Calculated properties

PbCl2-type H$_{2}$Yb by r2SCAN => Yb 5d PDOS per atom integrated over occupied states 1.6, barycentre of the filled part of the Yb 5d band referenced to the valence band edge E$_{v}$ -4.72 eV, Yb 4f PDOS per atom integrated over occupied states 13.8, barycentre of the filled part of the Yb 4f band referenced to the valence band edge E$_{v}$ -0.17 eV, H 1s PDOS per atom integrated over occupied states 1.1, barycentre of the filled part of the H 1s band referenced to the valence band edge E$_{v}$ -5.03 eV
tetragonal Mn$_{3}$Ta$_{5}$ (No. 123) by r2SCAN (remark: metallic, and in good metals electrons carry most of the heat) => Pugh's ratio B/G 2.09, longitudinal elastic wave velocity (v$_{l}$) 5.19 km s⁻¹, transverse speed of sound 2.80 km s⁻¹, average sound velocity 3.13 km s⁻¹, Debye temperature (Θ$_{D}$) 377 K, minimum lattice thermal conductivity κ$_{min}$ 0.98 W m-1 K-1
monoclinic Ge$_{2}$O$_{6}$Si (No. 15) by r2SCAN => EFG V$_{zz}$ (Ge) 3.07 ×10²¹ V/m², EFG asymmetry parameter η at the Ge site 0.10, magnitude of the Ge quadrupole coupling constant 14.6 MHz, highest ν$_{NQR}$(Ge) 2.43 MHz, EFG V$_{zz}$ (Si) 1.25 ×10²¹ V/m², EFG asymmetry parameter η at the Si site 0.54
monoclinic O$_{4}$ScV (No. 12) by r2SCAN => m*$_{h}$,b 2.2 m_0, hole effective mass at 14° from the c* axis 7.3 m_0, m* of holes at 14° from the a-axis 17 m_0
monoclinic Au$_{6}$Ca (No. 15) by r2SCAN => calcium 3d density of states at the Fermi energy per eV per calcium atom 0.24, gold 5d density of states at the Fermi energy per eV per gold atom 0.075
tetragonal Ge$_{4}$IrNi$_{15}$ (No. 123) by r2SCAN => net spin moment 0.24 Bohr magnetons per atom
trigonal BaO$_{6}$PdW (No. 149) by r2SCAN => EFG V$_{zz}$ (Ba) -10.3 ×10²¹ V/m², EFG asymmetry parameter η at the Ba site 0.00, magnitude of the Ba quadrupole coupling constant 58.8 MHz, highest ν$_{NQR}$(Ba) 29.4 MHz, EFG V$_{zz}$ (W) 11.2 ×10²¹ V/m², EFG asymmetry parameter η at the W site 0.00
orthorhombic Ba$_{3}$Ga$_{2}$GeSi (No. 44) by r2SCAN => ħω_p (intraband, unscreened) 2.16 eV, minimum Drude plasma frequency over polarization directions 0.72 eV, lowest plasmon energy 10.61 eV, absorptance averaged over the solar spectrum in the opaque limit 58 %, visible light transmission (VLT) through a 10 nm film 31 %, width of the hyperbolic region 0.27 eV
Hf2VPtN (P4/mmm) by r2SCAN => optical absorption per unit volume of a small spherical particle in water between 400 and 700 nm 13 μm²/μm³, optical absorption per unit volume of a small spherical particle in water between 700 and 1350 nm 4.8 μm²/μm³
elpasolite K2LiScF6 (Fm-3m) by HSE06 => calculated band gap 9.48 eV
Mg6NiRh2 (P42/mnm) by r2SCAN => calculated band gap 0.00 eV
orthorhombic N$_{4}$Sc$_{3}$Ti (No. 65) by r2SCAN => scandium 3d density of states at the Fermi energy per eV per scandium atom 0.18, titanium 3d density of states at the Fermi energy per eV per titanium atom 0.62, nitrogen 2p density of states at the Fermi energy per eV per nitrogen atom 0.057